Simulation summary

Compound & Symmetry & experimental value & Functional & Remark & Result \\
\hline
BaMg4Hg5 & P4/mmm & - & r²SCAN+rVV10 & - & share of sunlight that a flat surface absorbs 17 %; plasmonic quality −ε1/ε2 at 633 nm 2.16; reflectance at 633 nm 86 %; transmittance of daylight through a film 10 nm thick 30 %; contrast of the reflectance between polarisations at 633 nm 6 points \\
BaAg2S2 & #164 & - & HSE06 & - & calculated band gap 2.0 eV \\
CdZn(CO3)2 & #2 & - & r²SCAN & - & density 4.76 g/cm³; energy above competing phases 13 meV/atom; cohesive energy 5.01 eV/atom \\
ordered Na0.5Li0.5Te & #51 & - & r²SCAN+rVV10 & - & density 4.12 g/cm³; energy above competing phases 115 meV/atom; cohesive energy 2.72 eV/atom; states at Fermi level 0.39 per eV per atom \\
LiBiSe2 & Fdd2 & - & r²SCAN+rVV10 & - & lowest optical vibration 35 cm⁻¹; highest vibration at Γ, with the longitudinal shift 256 cm⁻¹ \\
Zn2(SO4)S & #12 & - & r²SCAN & - & volume 15 Å³/atom \\
Tb3InN & #221 & - & PBEsol & - & mean linear thermal expansion at 300 K in the full quasi-harmonic approximation by PBEsol 8.8 10⁻⁶/K; share of the positive part of the expansion at 300 K that modes with a negative Grüneisen parameter cancel, by PBEsol 0.0 % \\
ThRhC2 & #38 & - & r²SCAN & - & net moment 0.0 μB/atom \\
MnRuAs & #189 & - & r²SCAN & - & root-mean-square Fermi velocity 4.93 10⁵ m/s; excess of the majority spin's squared plasma frequency over the minority's -3.7 eV² \\
cesium molybdenyl iodate & #33 & band gap 3.1 eV (approximate) & an optimally tuned hybrid with spin-orbit coupling & - & calculated band gap 4.7 eV \\
Pb3SnS4 & #6 & - & r²SCAN+rVV10 & - & energy of formation -0.6 eV/atom \\
Rb7Au5O2 & #71 & - & r²SCAN & - & energy of formation -0.7 eV/atom \\
Na2Ba2O & #72 & - & r²SCAN & - & net moment 0.0 μB/atom \\
cesium dihydrogen phosphate & #43 & CsH2PO4 (P21/m): formation enthalpy -374 kcal/mol (298 K) & r²SCAN+rVV10 & - & energy of formation -2.0 eV/atom \\
PdGa2Se4 & #87 & - & r²SCAN+rVV10 & - & energy of formation -0.6 eV/atom \\
Ca2Cu2Br & #194 & - & r²SCAN+rVV10, from the Fermi surface & - & mean plasma frequency 4.07 eV \\
Cs3Nb(O2)4 & #121 & - & HSE06 & - & calculated least direct gap 4.83 eV \\
Ru2TiSb & I4/mmm & - & r²SCAN & the magnetic order is undecided & net moment 0.2 μB/atom \\
PdCuZn & Cmmm & - & r²SCAN & - & energy above competing phases 47 meV/atom; states at Fermi level 0.25 per eV per atom \\
InTaO3 & #148 & - & r²SCAN & - & electronic permittivity by r2SCAN 5.78 \\
Na3Ge3AsP2 & #156 & - & r²SCAN & - & density-of-states mass of the electrons 0.96 mₑ; electron mass in the lightest direction 0.233 mₑ; electron mass in the heaviest direction 0.462 mₑ; electrons' distance to the next band at their edge 0.74 eV; density-of-states mass of the holes 3.463 mₑ; hole mass in the lightest direction 0.17 mₑ \\
LiMg3In2 & #189 & - & PBEsol & - & phonon-limited resistivity at 300 K along the best direction 12.71 μΩ cm; ratio of the highest to the lowest resistivity by direction 1.30; phonon-limited resistivity at 77 K by Ziman's formula 2.95 μΩ cm; rise of the phonon-limited resistivity with temperature at 300 K 0.35 % per K; Drude lifetime of the electrons at 300 K 9.1 fs; plasma energy in PBEsol 5.99 eV \\
RbIr2Sb2 & I4/mmm & - & PBEsol & - & logarithmic mean energy of the phonons that couple 9.1 meV; London penetration depth without defects 75 nm; coherence length without defects 3342 nm; product of λ and the phonons' mean square energy 49 meV² \\
RhBe4Ge & #216 & - & r²SCAN & - & energy of formation -0.2 eV/atom \\